Simulation summary

Within harmonic transition-state theory on optB88-vdW//rev-vdW-DF2, the reaction Ru(acac)2(CO)2* → Ru(acac)(CO)2* + acac* on Ru(0001) precovered with 1.3 acac per nm² (1.59 nm² cell, acac: acetylacetonate) (remark: the same calculation in rev-vdW-DF2 missed its lab check on clean surfaces' barriers; the barrier may be too high, as the path starts above the reactants' lowest state; any barrier to entering the layer is left out; the saddle is mainly another motion than the bond's breaking; may be too fast, as any rise to the separated fragments isn't counted) is found to have a log10 of the reactive sticking probability at 300 °C, assuming no blocking by the layer of 0.0.
La at the Zn position in rhombohedral ZnInGaO4 (zinc indium gallium oxide) (R3m) (at the chemical-potential limit giving the lowest formation energy, Δμ(La) = -4.94 eV, Δμ(Zn) = -0.21 eV (elemental references)) was studied in r2SCAN with HSE06 band edges (remark: not checked against measurements), where its formation energy at the VBM for charge state +1 equals -1.26 eV and its ΔHf (EF = E_VBM + Eg/2) equals 0.25 eV.
Within r2SCAN, a Zn atom (bonded to 4 O; 3.47 Å from the defect) at an O vacancy (charge +2; the missing O was bonded to 2 In and 2 Zn; nearest metals In at 1.6 Å, Zn at 2.8 Å, In at 2.8 Å, Zn at 3.2 Å and Zn at 3.2 Å) in amorphous In-Zn-O with In:Zn = 1:3 (remark: such values missed their lab check; a learned potential made the glass; includes a lasting rearrangement of the glass) is found to have a ⁶⁷Zn NQCC (C_Q) of 9.0 MHz and an EFG tensor asymmetry of 0.86.
Within HSE06-D3(BJ)//r2SCAN+rVV10, the etch step (*Si)3Si• + FNO(g) → (*Si)3SiF + NO(g) (the dangling bond taking F from FNO) on Si(111) covered by 1 ML F (one per top Si atom) (A = 1.15 nm² per surface cell) (remark: this method missed its lab check on barriers; no saddle was found; semilocal DFT tends to lower or remove radicals' barriers) is found to have a highest overall barrier between any state and a later state, with the desorption step counted of 0.10 eV.
Within r2SCAN+rVV10, RP-phase Sr2TiO4 (biaxially strained (001) film, ε = -1%, space group I4/mmm) (remark: not checked against measurements) is found to have an average bond length dav of Sr of 2.654 Å, a shortest Sr bond length of 2.475 Å, an effective coordination number (ECN) of strontium of 8.8, a maximum displacement of strontium atoms from their ideal sites of 0.05 Å, an average bond length dav of Ti of 1.941 Å and a shortest Ti bond length of 1.919 Å.
Within r2SCAN, a Ga atom (bonded to 4 O at 1.82 to 1.92 Å) in amorphous In-Ga-O with In:Ga = 3:1 (undefected host, quenched structure no. 1) (remark: such values missed their lab check; a learned potential made the glass) is found to have a ⁷¹Ga quadrupole coupling C_Q (eQV_zz/h) of 17.6 MHz and an EFG tensor asymmetry of 0.64.
(B, Lu) co-doped layered hexagonal AlN with 8.33% B and 8.33% Lu on the cation sites, layers held flat (zero stress, one Al40B4Lu4N48 special quasirandom structure (SQS)) was studied in r2SCAN+rVV10, where its effective CN of N equals 3.6 and its average first-shell bond length of N equals 1.865 Å.
the splitting of Si(OH)F2-H at the Si-H bond by F⁻ under aqueous conditions (plus 3 explicit H2O, etchant conc. 1 M, proceeding associatively) was studied in B3LYP-D4/C-PCM (remark: this method missed its lab check), where its Gibbs free energy increase at 25 °C between the two points that define the ωB97M-V barrier equals 101.7 kJ mol⁻¹.
Within RPBE//r2SCAN+rVV10, the reaction H(g) → H(surface) on H/Pt(111) with 5.0 H atoms nm⁻² adsorbed on the originally clean surface (A = 0.80 nm² per surface cell) (remark: r2SCAN+rVV10 missed its lab check; r2SCAN+rVV10's magnetism here may be an artefact) is found to have a coverage-averaged reaction energy, 0 → this coverage of -2.62 eV.
the gas-phase dissociative electron attachment e⁻ + GeCl3(StBu) → GeCl3⁻ + StBu was studied in ωB97M-V//ωB97X-D3(BJ) (remark: not checked against measurements), where its thermochemical onset at 0 K equals -0.80 eV.
perovskite-phase GdAlO3 (relaxed to zero stress, Pnma symmetry, referred to the pseudocubic cell with a ≤ b ≤ c) was studied in PBEsol, where its lattice constant a equals 3.704 Å, its unit-cell edge length b equals 3.719 Å, its cell length c equals 3.719 Å and its volume per formula unit equals 51.23 Å^3.
the Ti + Zn system (two neutral atoms in free space) (for the lowest-energy unrestricted determinant found) was studied in scalar-relativistic r2SCAN, where its excess of α over β electrons at an interatomic distance of 0.2 Å equals 2, its excess of α over β electrons at an interatomic distance of 0.25 Å equals 4, its excess of α over β electrons at an interatomic distance of 0.3 Å equals 4, its excess of α over β electrons at an interatomic distance of 0.35 Å equals 2, its excess of α over β electrons at an interatomic distance of 0.4 Å equals 2 and its excess of α over β electrons at an interatomic distance of 0.45 Å equals 0.00.